According to ωB97M-V//ωB97X-D3(BJ), removal of one neutral chlorine atom from gaseous AsOCl₂⁻ to leave AsOCl⁻ (remark: not checked against measurements) has a 0 K dissociation energy of 3.79 eV.